Formula & Case & Functional & Remark & Result \\
\hline
amorphous HfO2 with 6.7 OH per nm² & Cl atom (bonded to Nb; Cl-Nb 2.31 Å) of intact adsorbed NbCl5, coverage 0.84 per nm² & r²SCAN ΔSCF on r²SCAN+rVV10 geometries & not checked against measurements; one small patch, and a learned potential made the glass; a bond of the surface opens & core-level Cl 2p3/2 binding-energy shift relative to Cl bonded to Nb in gaseous NbCl5, a mean over 5 such atoms -2.23 eV; Cl 2p3/2 CLS, initial-state component, relative to Cl bonded to Nb in NbCl5(g), 5-atom mean -1.46 eV; ΔE_FS(Cl 2p3/2) relative to the mean over 5 Cl atoms bonded to Nb in gaseous NbCl5 -0.77 eV \\
β-Si3N4 (0001) with surface densities of 6.0 nm⁻² for OH and 6.0 nm⁻² for NH & Cl atom (bonded to Al; accepting an H bond from O; one of 3 alike) of intact adsorbed AlCl3, coverage 0.67 × 10¹⁴ cm⁻² & HSE06 ΔSCF on r²SCAN+rVV10 geometries & not checked against measurements; the surface is metastable, as it has a lower form; a bond of the surface opens & Cl 2p3/2 binding energy shift relative to Cl bonded to Al in gas-phase AlCl3 -1.78 eV \\
Al2O3(0001) (α phase, hydroxylated, terminal OH: 5.1 nm⁻², bridging OH: 5.1 nm⁻²) & Cl atom (bonded to Hf; accepting an H bond from O; one of 2 alike) of intact adsorbed HfCl4, coverage 0.73 × 10¹⁴ cm⁻² & PBEsol ΔSCF on r²SCAN+rVV10 geometries & not checked against measurements; a bond of the surface opens & Cl 2p3/2 binding energy shift relative to Cl bonded to Hf in gas-phase HfCl4 -1.34 eV \\
dehydrated a-SiO2 (strained, exposed Si sites, 1.4 free OH nm⁻²) & Cl atom (in Cl5Ta; bonded to Ta; Cl-Ta 2.32 Å; one of 3 alike) of reacted TaCl5 (inserted into a surface Si-O bond), coverage 0.69 × 10¹⁴ cm⁻² & PBEsol ΔSCF on r²SCAN+rVV10 geometries & not checked against measurements; one small patch, and a learned potential made the glass; the surface is metastable, as it has a lower form; other products may be lower & core-level Cl 2p3/2 binding-energy shift relative to Cl bonded to Ta in gaseous TaCl5, a mean over 5 such atoms -1.53 eV \\
Si0.5Ge0.5(100)-p(2×2) (clean, asymmetric-dimer model) & Cl atom (in Cl5Si2; bonded to Si; Cl-Si 2.10 Å) of reacted Si2Cl6 (split into Cl5Si2 (on Ge) and Cl (on Si)), coverage 0.82 × 10¹⁴ cm⁻² & HSE06 ΔSCF on r²SCAN+rVV10 geometries & not checked against measurements; one random arrangement of the alloy; other products may be lower & Cl 2p3/2 binding energy shift relative to Cl bonded to Si in gas-phase Si2Cl6 -1.27 eV \\
0.5 ML O(3-fold hollow)/W(110)-(2×1) & Cl atom (bonded to 3 W of the surface) of reacted SiMe3Cl (split into C3H9Si (on O) and Cl (on W)), coverage 0.88 × 10¹⁴ cm⁻² & RPBE ΔSCF on r²SCAN+rVV10 geometries & not checked against measurements; other products may be lower & core-level Cl 2p3/2 binding-energy shift (relative to Cl bonded to Si in gaseous SiMe3Cl, after adding the adsorbate-free surface's work function) -1.13 eV \\
Al(111) (clean surface) & Cl atom (bonded to Al of the surface) of the adsorbed product of the step TaCl5 → TaCl4* + Cl*, coverage 0.91 × 10¹⁴ cm⁻² & PBEsol ΔSCF on r²SCAN+rVV10 geometries & not checked against measurements; the product may have lower forms & ΔE_B(Cl 2p3/2) + Φ(adsorbate-free surface), relative to the average over 5 Cl bonded to Ta in gaseous TaCl5 -3.74 eV \\